| crystal | symmetry | system | theory | remark | result | experiment |
|---|---|---|---|---|---|---|
| triclinic AgZn3InS5 | P1 | under 4 GPa pressure | DFT-PBEsol | - | lowest optical phonon at the zone centre (negative if imaginary) 40.99 cm⁻¹; mean electronic relative permittivity 6.713; long-wavelength refractive index (mean over directions) 2.591 | AgZn3InS5 (phase not stated) at ambient pressure: refractive index 2.31 (at 1064 nm, in the basal plane, 298 K) |
| rhombohedral MgHg3S2Te2 | R3m | (0001)-plane biaxial strain: -1% | MACE-MPA-0 (machine-learned potential) | - | lowest optical phonon at the zone centre (negative if imaginary) 20.20 cm⁻¹ | - |
| hexagonal MnGa2Al6 | P-62m | - | DFT (r2SCAN) | - | lowest optical phonon at the zone centre (negative if imaginary) 88.15 cm⁻¹ | - |
| trigonal LiFeF6 | P312 | using the LiRuF6 cell parameters | DFT-PBEsol | - | lowest optical phonon at the zone centre (negative if imaginary) 92.20 cm⁻¹ | - |
| tetragonal BaAg2O2 | I4_1/amd | - | DFT-PBEsol | - | lowest optical phonon at the zone centre (negative if imaginary) 31.60 cm⁻¹ | - |
| BaHSBr | P63mc | on the lattice of BaHSI | DFT (r2SCAN) | - | lowest optical phonon at the zone centre (negative if imaginary) 21.95 cm⁻¹; mean electronic relative permittivity 2.826; long-wavelength refractive index (mean over directions) 1.681; birefringence (extraordinary less ordinary index) -0.092 | - |
| Ga2Al2N3Sb | C2 | - | PET-OMAD-S (machine-learned potential) | - | lowest optical phonon at the zone centre (negative if imaginary) 118.4 cm⁻¹ | - |
| tetragonal NiCu2 | I4/mmm | using the NiAu2 cell parameters | DFT (r2SCAN) | doubtful | lowest optical phonon at the zone centre (negative if imaginary) 60.09 cm⁻¹ | - |
| monoclinic CoPt2Ni | P2/m | (001) plane strained biaxially by +2.4%, remaining dimensions unchanged | DFT (r2SCAN) | - | lowest optical phonon at the zone centre (negative if imaginary) 79.60 cm⁻¹ | - |
| tetragonal In4Co | I4/m | using the Mg4Co cell parameters | DFT (r2SCAN) | - | lowest optical phonon at the zone centre (negative if imaginary) 57.52 cm⁻¹ | - |
| In4GaP3Sb2 | R3m | - | PET-OMAD-S (machine-learned potential) | - | lowest optical phonon at the zone centre (negative if imaginary) 26.67 cm⁻¹ | - |
| tetragonal Rh2GaB2 | I4/mmm | - | hybrid DFT (HSE06) | - | lowest optical phonon at the zone centre (negative if imaginary) 172.2 cm⁻¹ | - |
| orthorhombic Al2Ga2PAs3 | Pmm2 | - | PET-OMAD-S (machine-learned potential) | - | lowest optical phonon at the zone centre (negative if imaginary) 63.16 cm⁻¹ | - |
| BaCaOTe | P63mc | - | BEEF-vdW | - | lowest optical phonon at the zone centre (negative if imaginary) 45.31 cm⁻¹ | - |
| orthorhombic Cs2Co4Se3S | Amm2 | - | DFT-PBEsol | - | lowest optical phonon at the zone centre (negative if imaginary) 62.23 cm⁻¹ | - |
| monoclinic TaB2F8 | C2/m | using the VB2F8 cell parameters | r2SCAN+D3(BJ) | - | lowest optical phonon at the zone centre (negative if imaginary) 75.50 cm⁻¹ | - |